wurtzite CdSe (P6$_3$mc), Ni on the Cd site ($\mathrm{Ni_{Cd}}$)
functional: HSE06 hybrid DFT
remark: this method missed its lab check
only stable charge state: 0.00 e

2H-MoSe$_2$ (P6$_3$/mmc), Ce on the Mo site ($\mathrm{Ce_{Mo}}$)
functional: r²SCAN+rVV10
shortest Ce–Se separation, defect charge -1: 2.73 Å
displacement of Ce from the lattice site in charge state -1: 0.01 Å

monoclinic ZrO$_2$, Nb-Y pair ($\mathrm{Nb_{Zr}}$–$\mathrm{Y_{Zr}}$), charge -1, spin 1/2, about C1 symmetry, nucleus: Nb with 7 O at 2.01 to 2.28 Å, part of the defect and with the most spin
functional: DD-PBE0 on HSE06 geometries
remark: transition-metal guests' couplings missed their lab check; the orbital term is left out, and may be large
dipolar ⁹³Nb hyperfine coupling T (A∥ = A$_{iso}$ + 2T): 92.3 MHz

Ta diffusion along the coincidence interface of Rh(111) with Si-terminated 3C-SiC(111), matched at 4:3 surface cells, rotated by 30°, SiC strained by 0.7% and 0.7%
functional: RPBE
remark: the same calculation in r2SCAN missed its lab check; an idealized interface
migration barrier of the Ta_Rh–V_Rh complex in the [-101] direction: 1.90 eV
migration barrier of the Ta_Rh–V_Rh complex in the [1-21] direction: 1.90 eV

substitutional Al on an Hf site near the amorphous HfO$_2$/amorphous Al$_2$O$_3$ interface, 1.1 Å into the amorphous HfO2 from interface 2, at a site bonded to 6 O
functional: r2SCAN meta-GGA
remark: one site in one model; a metastable level in HSE06; the glass itself may hold the carrier; includes a wider rearrangement of the stack; involves a charge at which the stack's own anions bond to each other; not converged with the cell's size; the same calculation in HSE06 missed its lab check
thermodynamic charge-state transition energy (+1/0) measured from the valence band top of amorphous HfO$_2$: 0.16 eV

amorphous phase of Nb$_2$O$_5$, reaction Nb-O + HF → Nb-F + H-O of one molecule with one Nb-O bond, at one 1.83 Å bond picked as typical, with the attacked Nb bonded to 5 O, and the leaving O to 2 Nb at an angle of 136° to the bond
functional: r²SCAN+rVV10
remark: this method missed its lab check on reaction energies; a learned potential made the glass; other bonds change too; the search is unsure in glasses with a metal; the attacked bond doesn't fully break
Gibbs free energy of reaction at 25 °C with each gas at 1 bar: 0.00 eV
Gibbs free energy of reaction at 400 °C with each gas at 1 bar: 0.59 eV
Gibbs free energy of reaction at 900 °C with each gas at 1 bar: 1.35 eV

H-terminated Si(111) (initially one H per surface Si) with 5.2 H atoms per nm² replaced by Br, recoil ejection of SiBr from the surface, kick along the outward normal to the group SiBr as a whole, which has 3 Si-Si bonds to the surface and whose Si lies 2.23 Å below the highest atom, 1.15 nm² cell at 0 K, one trajectory after a recoil of 16.42 eV, the departing fragment being the kicked atoms with any ligands that hung on them, less any that have broken away
functional: r²SCAN molecular dynamics
vertical rise of the escaping fragment at 82.49 fs: 3.56 Å
vertical rise of the escaping fragment at 95.69 fs: 4.00 Å

amorphous In-Ga oxide (In:Ga = 2:1), O atom (bonded to 3 In and 1 Ga; 3.38 Å from the defect) at interstitial H (charge -1; as a hydroxyl; nearest metals In at 2.1 Å, In at 2.4 Å, In at 2.4 Å, In at 2.7 Å and In at 2.8 Å)
functional: HSE06 on r²SCAN geometries
remark: such values missed their lab check; a learned potential made the glass; the structure isn't a minimum in HSE06; it may ionize in a larger cell; metals trap two of the electrons, and in HSE06 such forms are almost never as stable as charge +1
oxygen-17 quadrupolar coupling C_Q: 2.67 MHz